DFT results

DFT (r2SCAN) gives Li2BaY2Sc2Te6 (space group R-3m) a ratio of the second-largest to the largest principal plasma energy of 1, a planar-surface α_s of 60 %, a daylight transmittance at a film thickness of 10 nm of 85 %, a quasi-static Q_LSPR (−ε_1/ε_2) at 633 nm of 0.13, a reflectivity R(λ = 633 nm) of 25 % and a difference in reflectivity between polarization directions at a wavelength of 633 nm of 42 points.
DFT (r2SCAN) gives BaSrMgIrO6 (space group #216) a volume of 13 Å³/atom.
Boltzmann equation in r2SCAN predicts that AlSiCN (space group #160) (temperature: 300) has an average lattice thermal conductivity at room temperature from the Boltzmann transport equation with r2SCAN of 259.00 W/(m K), a smallest principal value of the lattice thermal conductivity tensor at room temperature calculated with the r²SCAN functional of 219.6 W/(m K), a ratio of κ_L in the most conductive direction to that in the least conductive at room temperature (Boltzmann transport, r²SCAN) of 1.27, a ⟨Γ/ω⟩ (phonon BTE, r2SCAN, 300 K) of 0.17 % and a proportion of κ_L due to wave-like phonon tunnelling at room temperature (Boltzmann equation, r2SCAN) of 0.23 %.
r2SCAN+rVV10 predicts that Pb2CdGeTe4 (space group #166) has a ρ of 7.57 g/cm3, a formation energy with respect to competing phases of 54 meV atom⁻¹ and a cohesive energy of 3.04 eV per atom.